Calculated properties

Q: What does rev-vdW-DF2 give for RhCl(CO) adsorbed on Rh(111) already carrying 4.0 I adatoms per square nanometre (simulation cell of 1.01 nm² in the surface plane)?
A: The shortest Rh(adsorbate)–Rh(surface) bond length is 2.50 Å, the shortest adsorbate-to-substrate C–Rh bond distance is 2.00 Å, the shortest adsorbate-to-substrate Cl–Rh bond distance is 2.44 Å, the d(Rh–C) in the adsorbate is 1.95 Å, the d(C–O) in the adsorbate is 1.19 Å and the d(Rh–Cl) in the adsorbate is 2.39 Å.